DFT results

a pair of neutral Zr and Ta atoms in vacuum (energetically most favorable electronic state identified) was studied in scalar-relativistic r2SCAN, where its energy gap between the two lowest electronic configurations found at 1.6 Å equals 0.14 eV, its energy gap between the two lowest electronic configurations found at 1.8 Å equals 0.47 eV and its energy gap between the two lowest electronic configurations found at 2 Å equals 0.29 eV.
a pair of neutral Co and Lu atoms in vacuum (energetically most favorable electronic state identified) was studied in scalar-relativistic r2SCAN, where its energy gap between the two lowest electronic configurations found at 0.3 Å equals 0.62 eV, its energy gap between the two lowest electronic configurations found at 0.35 Å equals 0.76 eV, its energy gap between the two lowest electronic configurations found at 0.45 Å equals 0.28 eV, its energy gap between the two lowest electronic configurations found at 0.5 Å equals 0.35 eV, its energy gap between the two lowest electronic configurations found at 0.6 Å equals 0.15 eV and its energy gap between the two lowest electronic configurations found at 0.7 Å equals 0.41 eV.
Within scalar-relativistic r2SCAN, a pair of neutral Ne and Ga atoms in vacuum (energetically most favorable electronic state identified) is found to have an energy gap between the two lowest electronic configurations found at 0.15 Å of 0.27 eV, an energy gap between the two lowest electronic configurations found at 0.2 Å of 0.61 eV, an energy gap between the two lowest electronic configurations found at 0.25 Å of 0.25 eV, an energy gap between the two lowest electronic configurations found at 0.3 Å of 0.78 eV, an energy gap between the two lowest electronic configurations found at 0.35 Å of 0.86 eV and an energy gap between the two lowest electronic configurations found at 0.45 Å of 0.81 eV.
Within scalar-relativistic r2SCAN, a pair of neutral F and Mg atoms in vacuum (energetically most favorable electronic state identified) (remark: the basis may hold a barely bound electron too tightly) is found to have an energy gap between the two lowest electronic configurations found at 0.125 Å of 0.48 eV.
a pair of neutral C and Co atoms in vacuum (energetically most favorable electronic state identified) was studied in scalar-relativistic r2SCAN, where its energy gap between the two lowest electronic configurations found at 0.35 Å equals 0.16 eV, its energy gap between the two lowest electronic configurations found at 0.4 Å equals 0.33 eV, its energy gap between the two lowest electronic configurations found at 0.45 Å equals 0.46 eV, its energy gap between the two lowest electronic configurations found at 0.5 Å equals 0.44 eV, its energy gap between the two lowest electronic configurations found at 0.6 Å equals 0.57 eV and its energy gap between the two lowest electronic configurations found at 1.4 Å equals 0.57 eV.
a pair of neutral Rb and Zr atoms in vacuum (energetically most favorable electronic state identified) was studied in scalar-relativistic r2SCAN, where its energy gap between the two lowest electronic configurations found at 2.2 Å equals 0.28 eV, its energy gap between the two lowest electronic configurations found at 2.4 Å equals 0.24 eV, its energy gap between the two lowest electronic configurations found at 2.6 Å equals 0.18 eV, its energy gap between the two lowest electronic configurations found at 2.8 Å equals 0.22 eV and its energy gap between the two lowest electronic configurations found at 3 Å equals 0.21 eV.
Within scalar-relativistic r2SCAN, a pair of neutral H and In atoms in vacuum (energetically most favorable electronic state identified) is found to have an energy gap between the two lowest electronic configurations found at 0.05 Å of 0.13 eV, an energy gap between the two lowest electronic configurations found at 0.07 Å of 0.14 eV, an energy gap between the two lowest electronic configurations found at 0.1 Å of 0.21 eV, an energy gap between the two lowest electronic configurations found at 0.125 Å of 0.25 eV, an energy gap between the two lowest electronic configurations found at 0.15 Å of 0.26 eV and an energy gap between the two lowest electronic configurations found at 0.2 Å of 0.28 eV.
Within scalar-relativistic r2SCAN, a pair of neutral Rh and Ta atoms in vacuum (energetically most favorable electronic state identified) is found to have an energy gap between the two lowest electronic configurations found at 0.35 Å of 0.02 eV, an energy gap between the two lowest electronic configurations found at 0.4 Å of 0.69 eV, an energy gap between the two lowest electronic configurations found at 0.45 Å of 0.02 eV, an energy gap between the two lowest electronic configurations found at 0.5 Å of 0.36 eV, an energy gap between the two lowest electronic configurations found at 0.6 Å of 0.15 eV and an energy gap between the two lowest electronic configurations found at 0.7 Å of 0.83 eV.